DFT results

Nb$_{3}$NiO$_{8}$ (space group #8)
functional: r2SCAN meta-GGA
density of states within about 0.4 eV of the Fermi level: 0.206 states/eV per atom
spin polarisation near the Fermi level: -6.72 %
largest spin moment on one atom: 1.667 μB